DFT results

## reaction SiH2I2* → SiHI2* + H* on Si-terminated TaSi2(10-12) precovered with 7.9 CH3 per nm², 1.53 nm² cell
RPBE//rev-vdW-DF2 results
remark: the layer has a lower arrangement that the search missed; the surface itself rearranges; the saddle is mainly another motion than the bond's breaking; it binds differently on the clean surface; the clean surface's value is doubtful
transition-state energy relative to that on the clean surface, both referenced to the gas phase: 1.81 eV

## reaction Ru(CH2CHCHCH2)(PhEt)* → Ru(CH2CHCHCH2)* + PhEt* on Ru(0001) precovered with 0.6 PhEt per nm², 1.59 nm² cell, PhEt: ethylbenzene
RPBE//rev-vdW-DF2 results
remark: the clean surface was searched harder than the layer; the top lies below the separated reactants or products
transition-state energy relative to that on the clean surface, both referenced to the gas phase: 0.01 eV

## the reaction Mo((CH3)3CN)2(N(CH3)2)2* → Mo(CH3C(CH2)(CH3)N)((CH3)3CN)(N(CH3)2)2* + H* on Mo(321) precovered with 9.0 NH per nm², 1.67 nm² cell
RPBE//rev-vdW-DF2 results
remark: the barrier may be far too high, as the path may not begin at the reactant's lowest pose; the search may have missed a lower arrangement of the layer; the clean surface was searched harder than the layer; it binds differently on the clean surface
transition-state energy relative to that on the clean surface, both referenced to the gas phase: 2.57 eV

## reaction Rh(C2H4)2(acac)* → Rh(CH3C(O)CHC(CH2)O)(C2H4)2* + H* on Rh(211) precovered with 7.9 O per nm², 1.78 nm² cell, acac: acetylacetonate
r2SCAN+rVV10//rev-vdW-DF2 results
remark: the same calculation in rev-vdW-DF2 missed its lab check on clean surfaces' barriers; the surface itself rearranges; the slab's lower magnetic state isn't used; it binds differently on the clean surface
transition-state energy relative to that on the clean surface, both referenced to the gas phase: 2.49 eV

## the reaction MoF5* → MoF4* + F* on Si-terminated tetragonal MoSi2(112) precovered with 14.5 F per nm², 1.24 nm² cell
optB88-vdW//rev-vdW-DF2 results
remark: the same calculation in rev-vdW-DF2 missed its lab check on clean surfaces' barriers; the layer has a lower arrangement that the search missed; the surface itself rearranges; counts from the reactant's rearranged layer; the top may be too high, as its layer is in a higher form than the reactant's; may include a further rebuilding of the surface; it binds differently on the clean surface
transition-state energy relative to that on the clean surface, both referenced to the gas phase: 3.33 eV